We ran RPBE on W substituting for Al at the coincidence interface of Al3Sc(111) with N-terminated TiN(111) (one solute atom per 0.87 nm², with TiN strained -3.4% and -3.4% to fit a 1:4 surface-cell match at 0° rotation) (remark: the same calculation in r2SCAN missed its lab check; an idealized interface, with no sites tried inside the TiN; a lower, rearranged form isn't counted; the conductor would break within itself first) and found that its free-surface minus interface segregation energy per solute atom (Rice-Wang, negative = embrittling), with the solute on the Al3Sc fracture surface is 0.28 eV.
When the band of the bend of NH bonded to Hf and Si (one mode per cell) at the reacting site after the step N-H* + N-HfCl3* → (N)2HfCl2* + HCl (earlier: HfCl4 binds at N-H and loses Cl as HCl) on β-Si3N4(0001) covered with NH2 (6.0 nm⁻²) and NH (6.0 nm⁻²) (supercell cross-section 1.5 nm²) is calculated with DFT (PBEsol) (remark: not checked against measurements; another conformer than in r2SCAN+rVV10; the product may have lower forms), the infrared intensity per cell for polarization perpendicular to the surface is 29 km/mol.
We ran rev-vdW-DF2 on dissociation of adsorbed SiH4 into SiH3* and H* on Ni-terminated δ-Ni2Si(100) (lattice parameters b < a < c) bearing 5.7 Cl atoms per nm² (cell cross-section 1.05 nm^2) (remark: not checked against measurements) and found that its ΔE_rxn (species adsorbed separately) is -0.16 eV.
We ran rev-vdW-DF2 on the reaction Ir(cod)(Cp)* → Ir(cod)* + (Cp)* on Ir(111) precovered with 1.2 (Cp) per nm² (1.61 nm² cell, cod: 1,5-cyclooctadiene) (remark: DFT didn't follow the whole path) and found that its stretched Ir-C bond length in the TS geometry (bond breaking) is 2.11 angstrom, its modulus of the imaginary harmonic frequency of the transition structure on a rigid slab is 60 cm⁻¹, its net Bader charge of the adsorbate at the transition state is 0.00 e and its ZPE(TS) − ZPE(reactant state) is -0.06 eV.
We ran r2SCAN+rVV10 on rs-GaN with 6.25 cation% Mg and 2.08 cation% Mo (stress-free, Ga44Mg3MoN48 SQS supercell, one configuration) (remark: this method missed its lab check) and found that its ΔE relative to wurtzite is 760.1 meV per formula unit.
When Zr_Mg in MgZnSe2 (space group P-4m2) (ordered phase of the alloy) is calculated with r2SCAN+rVV10, the dNN(Zr–Se) at q = +2 is 2.57 angstrom, the magnitude of the Zr displacement from its lattice site for defect charge +2 is 0.01 angstrom, the dNN(Zr–Se) at q = +1 is 2.61 angstrom, the magnitude of the Zr displacement from its lattice site for defect charge +1 is 0.01 angstrom, the dNN(Zr–Se) at q = 0 is 2.66 angstrom and the magnitude of the Zr displacement from its lattice site for defect charge 0 is 0.02 angstrom.
We ran PBE0-D3(BJ)//ωB97X-D3(BJ) on the gas-phase dissociation Co(CO)2(NO)(PMe3) → Co(CO)(NO)(PMe3) + CO (remark: not checked against measurements) and found that its bond strength (BDE, 0 K) is 1.57 eV.
We ran rev-vdW-DF2//r2SCAN+rVV10 on the etch step (*N)(*O)2Si(NH2) + HF(g) + NH3(g) → (*N)(*O)2SiF + NH3(g) + NH3(g) (HF replacing NH2, with NH3 as the proton's relay) on a-Si2N2O slab carrying 1.7 NH2, 3.4 OH and 3.4 NH per nm² of surface (Si site with initial bond lengths Si-O 1.63, 1.64 Å and Si-N 1.71, 1.72 Å, breaking the 1.71 Å bond, 1.18 nm² cell) (remark: not checked against measurements; a proton is already shared or passed in the adsorbed state; one patch of a glass that a learned potential made; one site of one small amorphous model; other bonds change too; the surface is metastable, as it has a lower form) and found that its co-adsorption energy of the two reactant molecules (negative if bound) is -1.67 eV.
When an O atom (bonded to 3 In and 1 Zn; 2.84 Å from the defect) at an O vacancy holding one H (charge +1; as H on metal; the missing O was bonded to 2 In and 1 Zn; nearest metals Zn at 1.8 Å, In at 2.1 Å, In at 2.6 Å, In at 3.7 Å and Zn at 3.8 Å) in a-In-Zn-O (cation ratio In:Zn = 2:1) is calculated with HSE06 on r2SCAN geometries (remark: such values missed their lab check; a learned potential made the glass; includes a lasting rearrangement of the glass), the ¹⁷O QCC (C_Q) is 1.96 MHz.
We ran r2SCAN on r2SCAN+rVV10 geometries on a C atom (in C6H14O3V; bonded to H, O and 2 C; one of 2 alike) of the adsorbed product of the step O-H* + VO(OiPr)3 → O-VO(OiPr)2* + iPrOH on (0001)-oriented α-Al2O3 with its surface hydroxylated to 15.3 bridging OH per nm² (adsorbed at an areal density of 0.73/nm²) (remark: the product may have lower forms) and found that its Bader effective charge of carbon in the ground state is 0.53 e, its Q_Bader of C (final state, incl. core-hole charge) is -0.54 e and its ΔN_Bader of the adsorbate (core-hole state minus ground state, overestimates charge transfer) is 0.15.
We ran r2SCAN molecular dynamics on the recoil ejection of Ru from the surface of Ru(10-10) without adsorbates (one recoil event of 8.388 eV, momentum normal to the surface and toward the vacuum, outermost Ru held to the surface by 8 Ru–Ru bonds, 0.92 nm² cell at 0 K) and found that its site-projected magnetic moment of the Ru (atomic spheres) at 150.46 fs is 3.18 Bohr magnetons and its site-projected magnetic moment of the Ru (atomic spheres) at 198.46 fs is 3.26 Bohr magnetons.
When the reaction O-H* + O-InMe2* → (O)2InMe* + CH4 (later ligand exchange; following O-H* + InMe3 → O-InMe2* + CH4; the grafted In is bonded to one O and one OH of the surface) on Si(100)-(2×1) fully terminated by H–Si–Si–OH dimers, all oriented the same way along the row (slab area 1.18 nm² per cell) is calculated with r2SCAN+rVV10, the surface-normal dipole of the simulation cell at the TS minus that of the surface before reaction (positive outwards) is 0.12 e Å, the Hirshfeld charge at the TS geometry of the O atom taking part in the reaction is -0.31 e, the Hirshfeld charge at the TS geometry of the H atom taking part in the reaction is 0.07 e, the Hirshfeld charge at the TS geometry of the In atom taking part in the reaction is 0.65 e, the Hirshfeld charge at the TS geometry of the C atom taking part in the reaction is -0.22 e and the outward dipole of the supercell after the reaction and removal of any gaseous by-product, minus that of the pre-reaction surface is 0.11 e Å.
When O_C-N_C in 4H-silicon carbide (h and k C sites, moment 1 μB for q = 0 and 0 μB for q = -1, metastable structure for q = 0) is calculated with r2SCAN meta-GGA (remark: one charge is never the lowest (negative U); it has rearranged away from the named sites; one vibration describes it poorly; from an extrapolated curve; such barriers missed their lab check, and real ones can be far lower), the non-radiative electron-capture barrier by Marcus theory, starting from charge state 0 is 0.11 eV and the Marcus-theory energy barrier to hole capture, initial charge -1 is 0.65 eV.
We ran HISS on S_N-Ca_Ga in gallium nitride (μ_tot(q = +1) = 1 μB, μ_tot(q = 0) = 0 μB) (remark: such values missed their lab check) and found that its emission FWHM at 0 K for electron capture in charge state +1 is 0.44 eV.
We ran a mean-field microkinetic model on r2SCAN+rVV10//rev-vdW-DF2 (worse than guessing on published processes) on the Cp2MoCl2/HCOOH thermal ALD process for Mo on a Mo(110) surface (doses: 10 Pa for 2 s then 100 Pa for 10 s, with 5 s purges) (remark: this model missed its lab check; the precursor already loosens a ligand as it lands; the model has no sink for the precursor's carbon, so any that stays limits growth; saturation is unsure, as dense layers rebuild the surface; no growth of Mo, with solid C favoured; that may be false, as this functional puts deposition too far uphill) and found that its net number of Mo atoms deposited per unit area per cycle at 100 °C is 0.00 atoms/nm², its net number of Mo atoms deposited per unit area per cycle at 200 °C is 0.00 atoms/nm², its net number of Mo atoms deposited per unit area per cycle at 300 °C is 0.00 atoms/nm² and its net number of Mo atoms deposited per unit area per cycle at 400 °C is 0.00 atoms/nm².
When the etch step (*O)SiF3 + HF(g) + HF(g) → *OH + HF(g) + SiF4(g) (HF breaking the last Si-O back bond, with a second HF as the proton's relay; once the site has reacted with 2 HF) on amorphous SiO2 with 1.4 free OH per nm² (at the Si that starts bonded to F at 1.56, F at 1.57, F at 1.58 and O at 1.59 Å, whose 1.59 Å bond breaks, 1.45 nm² cell) is calculated with RPBE//r2SCAN+rVV10 (remark: not checked against measurements; one patch of a glass that a learned potential made; one site of one small amorphous model; the surface is metastable, as it has a lower form), the co-adsorption energy of the two reactant molecules (negative if bound) is -0.48 eV, the reaction energy from separated reactants to separated products is -0.42 eV, the ΔE_rxn (separated reactants → separated products, best site found) is -0.47 eV, the reaction energy from separated reactants to adsorbed products is -0.40 eV and the combined desorption energy of the two volatile products is -0.02 eV.